Compound; Symmetry; Case; Functional; Remark; Result; lab value
perovskite CaTiO3 with 1 Ta for Ti and 1 N for O in 8 formula units; -; lowest arrangement found, stress-free, space group P1, pseudocubic axes a ≤ b ≤ c; DFT (LDA); "not checked against measurements; functionals disagree on how polar it is; includes local shifts around the defects"; "mean polar displacement of Ti along a 0.018 Å; mean polar displacement of Ti along b 0.010 Å; mean polar displacement of Ti along c 0.010 Å"; -
CoCp(CO)2 adsorbed on amorphous HfO2 with 6.7 OH per nm²; -; coverage 0.84 per nm², intact; r2SCAN+rVV10 in VASP; "not checked against measurements; one small patch, and a learned potential made the glass"; adsorption energy (negative if bound) -1.03 eV; -
zincblende indium phosphide; F4̄3m; chlorine at the phosphorus position; G0W0@r2SCAN + r2SCAN+rVV10 relaxation energies; "not converged with the cell's size; not checked against measurements"; transition level above valence band (+2/0) 1.28 eV; -
zinc-blende GaP; F-43m; Ti on Ga's site, charge +1, no free-carrier scattering, 1e20 defects/cm³, 300 K, relaxation-time approximation; PBEsol (partly with r2SCAN force constants) + T-matrix and Boltzmann transport; "the same calculation in r2SCAN missed its lab check on dopants that give free carriers; the defect's scattering is probably a little low; from a small supercell, whose images affect the defect strongly"; "phonon frequency (below which 50% of the heat is carried) 1.6 THz; phonon mean free path (below which 50% of the heat is carried) 430 nm"; -
amorphous Ga₂O₃ (a-Ga₂O₃); -; O atom (neighbours Ga at 1.78 Å (which has 5 O), Ga at 1.78 Å (4 O)), defect-free quenched configuration #2, spectral broadening 1 eV, measured ZnO peak used as the energy calibration standard; LAK with a full core hole on r2SCAN geometries; "such values missed their lab check; a learned potential made the glass"; "onset of the O K-edge absorption (where the cross-section reaches 0.25 Mb) 531.77 eV; centroid of the O K-edge absorption (over 528 to 548 eV) 538.68 eV; peak energy of the O K-edge absorption (1st of 3 peaks) 533.7 eV; peak energy of the O K-edge absorption (2nd of 3 peaks) 537.5 eV; peak energy of the O K-edge absorption (3rd of 3 peaks) 546.2 eV"; -
tetragonal tin monophosphide; -; -; RPBE; -; "lattice constant a 3.891 Å; lattice constant c 6.205 Å"; a = 3.831, c = 5.963 Å (GeP type, tetragonal, high-pressure phase quenched to ambient, powder X-ray diffraction)
Al(CH₃)Cl* → Al(CH₃)* + Cl* on Al/Rh-terminated RhAl(110); -; -; r2SCAN+rVV10//rev-vdW-DF2; this method puts whole depositions too far uphill; reaction energy (each species adsorbed separately) -0.17 eV; -
pseudomorphic Mo on W(110); -; 3 monolayers; r2SCAN+rVV10; -; "work function 4.66 eV; shortest distance from the first layer to substrate W 2.73 Å; Bader charge per atom of the first layer 0.05 e; magnitude of the top layer's Hirshfeld spin moment per atom 0.00 μB; top layer's d-band centre relative to the Fermi level -0.17 eV"; -
a-InGaZnO₄ (cooling rate 270 K/ps); -; "Zn atom (bonded to 4 O; 2.28 Å from the defect) at interstitial H (charge -1; as a hydroxyl; nearest metals Zn at 2.3 Å, In at 2.5 Å, In at 2.6 Å, In at 2.7 Å and In at 2.9 Å)"; DFT-r2SCAN; "such values missed their lab check; a learned potential made the glass; metals trap two of the electrons, and in HSE06 such forms are almost never as stable as charge +1"; "quadrupole coupling C_Q of ⁶⁷Zn 27.7 MHz; field-gradient asymmetry η 0.44"; -
formation of the SiH₃⁺ fragment ion via e⁻ + Bi(SiH₃) → Bi + SiH₃⁺ + 2e⁻ in the gas phase; -; -; B2GP-PLYP-D3(BJ)//ωB97X-D3(BJ); not checked against measurements; thermochemical threshold energy at 0 K 10.03 eV; -
dissociation of Pt(OAc)₂⁺ into Pt(OAc)⁺ and OAc in the gas phase; -; -; ωB97M-V//ωB97X-D3(BJ); not checked against measurements; dissociation energy at 0 K 4.03 eV; -
Ti single atom on defective free-standing 1H-MoS₂ monolayer with a four-atom vacancy (1 Mo + 3 neighbouring S) cut from the upper side; -; -; HSE06+rVV10 on r2SCAN+rVV10 geometries; the same calculation in r2SCAN+rVV10 missed its lab check; "binding energy (at its deepest site, against the free atom, positive if bound) 6.88 eV; energy relative to an adatom on the pristine sheet (at its deepest site) -4.66 eV"; -
SnCl₄ on clean TiN(100); -; not dissociated, surface concentration 0.86E14 cm-2; vdW-DF2; the same calculation in r2SCAN+rVV10 missed its lab check; adsorption energy (negative if bound) -5.21 eV; -
gas-phase reaction HfF(OMe)3 → Hf(OMe)3 + F; -; -; r2SCAN-D4//PBE0-D3(BJ); not checked against measurements; bond dissociation enthalpy at 298 K 656.7 kJ/mol; -
silanol-terminated SiO₂ (α-cristobalite, (101) face) with 4.9 single ≡Si–OH sites per nm²; -; "C atom (in a molecule with no bond to the surface; bonded to 3 H and O) of intact adsorbed Hf(MeCp)2Me(OMe), θ = 0.61 nm⁻²"; r2SCAN ΔSCF on r2SCAN+rVV10 geometries; its lab check passed, but had no case like this; core-level C 1s binding energy (from the vacuum level of the adsorbate-free surface, calibrated to one measured line) 291.57 eV; -
SiH* on Ni/Si-terminated NiSi(111); -; -; optB88-vdW//rev-vdW-DF2; the same calculation in rev-vdW-DF2 missed its lab check; formation energy (against SiH4(g) and H2(g)) -0.86 eV; -
aqueous cleavage of the Ga-O bond of Ga(OH)2(H2O)-OZn(OH)(H2O)2 (a cluster model of an oxide of In, Ga, Zn or Sn, such as IGZO or ITO) by water; -; 3 extra explicit H2O, pure water, hydrolysis reaction; ωB97M-V/C-PCM//B3LYP-D4; "this method missed its lab check; the metal has fewer neighbors than in many solids, so may react far more easily than its film; the metal may hold too few waters; ωB97M-V's barriers on metals are below measured ones; forms with a further bridge, which can be much lower, were left out"; "Gibbs energy barrier at 25 °C (largest rise from the reactants or any minimum reached first) 53.6 kJ/mol; log10 of the Eyring rate per bond in s⁻¹ (25 °C, in pure water) 3.4"; -
gallium arsenide (GaAs); F4̄3m; substitutional Be on the Ga site at the Ga-core 30° Shockley partial, Burgers vector 1/6⟨112⟩, line along ⟨110⟩, glide plane (111), core structure: glide set, with its core atoms paired along the line, one defect per 16.0 Å of line; DFT-r2SCAN; -; "distance from Be to its nearest atom (at the core, charge +1) 2.19 Å; Löwdin charge of Be (at the core, charge +1) 1.34 e; distance of its best site from the core's centre (charge +1) 0.8 Å; excess Voronoi volume of its best site in the clean core (charge +1) -0.4 %"; -
aqueous oxidation of the Ge-Ge bond of Ge(SiH3)2(OH)-GeH3 (a cluster model of SiGe) by HO2⁻; -; oxidation in a single elementary step, 1 molar etchant, 3 more waters included explicitly; LC-ωPBE-D3(BJ)/SMD//B3LYP-D4; this method missed its lab check; "Gibbs energy of the reactant complex relative to the separated reactants (25 °C) 9.6 kJ/mol; Gibbs energy of the transition state relative to the separated reactants (2 Ge-O bonds form, Ge-Ge breaks, O-O breaks and H transfer, 25 °C) 105.7 kJ/mol; Gibbs energy of the product complex relative to the separated reactants (25 °C) -343.5 kJ/mol"; -
2H-aluminum nitride; -; tungsten interstitial defect; DD-RSH-CAM; "a lower state may be missing; spin-orbit coupling matters here, and is left out; less sure for a partly filled d or f shell; this method missed its lab check"; "transition level above valence band (+3/+2) 2.79 eV; transition level below conduction band (+3/+2) 3.61 eV; transition level above valence band (+2/+1) 3.58 eV; transition level below conduction band (+2/+1) 2.82 eV; transition level above valence band (+1/0) 4.53 eV; transition level below conduction band (+1/0) 1.87 eV"; -
an isolated pair of neutral Cl and Pb atoms; -; lowest electronic state found; scalar-relativistic r2SCAN; -; highest occupied orbital energy (2.2 Å apart) -3.84 eV; -
AlHI* → AlH* + I* on Al/Ir-terminated IrAl(110); -; -; rev-vdW-DF2; "this method puts whole depositions too far uphill; a bond is so stretched that an adsorbate may be little more than its pieces"; reaction energy (each species adsorbed separately) 0.19 eV; -
O vacancy–N complex near the amorphous Al₂O₃/bixbyite In₂O₃(001) interface; -; 2.4 Å inside the bixbyite In₂O₃ layer, measured from interface 1; DFT-HSE06; one site in one model; "net spin moment (charge state +1) 0.00 μB; length of the N atom's shortest bond, to O (charge state +1) 1.536 Å; intrinsic atomic orbital (IAO) charge of the N atom (charge state +1) -0.57 e"; -
gas-phase reaction Be(OMe)2 → BeH(OMe) + HCHO; -; -; PBE0-D3(BJ); "not checked against measurements; the saddle lies below the separated products"; "activation enthalpy at 298 K (one step) 222.4 kJ/mol; activation entropy at 298 K and 1 bar (one step) -31 J/(mol K)"; -
NH₂/NH-terminated β-Si₃N₄(101̄0) with 4.5 NH₂ nm⁻² and 4.5 NH nm⁻²; -; "surface N atom (bonded to 2 H and Si, and to Hf of the adsorbate; donating an H bond to N; level with the adsorbate-free surface's top heavy atom) beside the adsorbed product of the step N-H* + Hf(NMe2)4 → N-Hf(NMe2)3* + HNMe2, θ = 0.76 nm⁻²"; PBEsol ΔSCF on r2SCAN+rVV10 geometries; "its lab check passed, but had no case like this; the product may have lower forms"; "core-level N 1s binding energy (from the vacuum level of the adsorbate-free surface, calibrated to one measured line) 402.62 eV; core-level N 1s binding-energy shift (relative to the substrate's own line) 1.14 eV"; -
an isolated pair of neutral Mo and Pt atoms; -; lowest electronic state found; scalar-relativistic r2SCAN; -; "energy of the next electron configuration found above the lowest (0.4 Å apart) 0.01 eV; energy of the next electron configuration found above the lowest (0.45 Å apart) 0.30 eV; energy of the next electron configuration found above the lowest (0.5 Å apart) 0.57 eV; energy of the next electron configuration found above the lowest (0.6 Å apart) 0.18 eV; energy of the next electron configuration found above the lowest (0.7 Å apart) 0.07 eV; energy of the next electron configuration found above the lowest (0.8 Å apart) 0.19 eV"; -
HfZrO4; Cmmm; As on O's site, on the 4g site with 1 Hf + 2 Zr neighbours at a mean 2.10 Å; r2SCAN with HSE06 band edges; "a further charge may be stable; this method missed its lab check"; "highest stable charge 5 e; lowest stable charge -1 e"; -
the aqueous conversion of [Si(C2O4)2(OH)(H2O)]⁻ (octahedral, singlet, ligand bound by 4 carboxyl O) to [Si(C2HO4)(C2O4)(OH)2]⁻ (trigonal bipyramidal, singlet, ligand bound by 3 carboxyl O, protonated at carboxyl O); -; "balanced by liquid water; ligand, in any protonation state: oxalate"; PBE0-D3(BJ)/SMD//B3LYP-D4 with no outer waters; not checked against measurements; standard Gibbs energy change at 25 °C 9.1 kJ/mol; -
nickel monoaluminide (NiAl); Pm3̄m; V_Al–S complex, S neighboring 8 Ni and 6 Al, vacancy creation included, reference states: S₂(g) for added S, elemental aluminum for removed Al; RPBE on rescaled r2SCAN geometries; not checked against measurements; "solution energy (without zero-point energy) 2.08 eV; solution energy (with zero-point energy from r2SCAN) 2.07 eV"; -
amorphous Ga-Zn oxide (Ga:Zn = 1:2); -; "O atom (of a hydroxyl; neighbours Ga at 1.92 Å (which has 4 O), Zn at 2.08 Å (4 O), Zn at 2.22 Å (5 O); H at 0.970 Å; 0.97 Å from the defect) at interstitial H (charge +1; as a hydroxyl; nearest metals Ga at 2.4 Å, Zn at 2.5 Å, Zn at 2.6 Å, Ga at 2.8 Å and Zn at 3.1 Å)"; DFT-r2SCAN; "such values missed their lab check; a learned potential made the glass"; "quadrupole coupling C_Q of ¹⁷O -6.08 MHz; field-gradient asymmetry η 0.43"; -
gas-phase dissociative ionization e⁻ + TeCl(NMe2) → TeCl⁺ + NMe2 + 2 e⁻; -; -; r2SCAN-D4//ωB97X-D3(BJ); not checked against measurements; thermochemical threshold energy at 0 K 10.57 eV; -
H–P bond scission of PH* to H* + P* over the Al termination of RuAl(100); -; -; rev-vdW-DF2; -; "P-H distance in the transition state (breaking bond) 1.89 Å; magnitude of the transition state's imaginary frequency (rigid slab) 530 cm-1; net Bader charge on the adsorbate in the transition state -1.81 e; zero-point correction to the forward barrier -0.06 eV"; -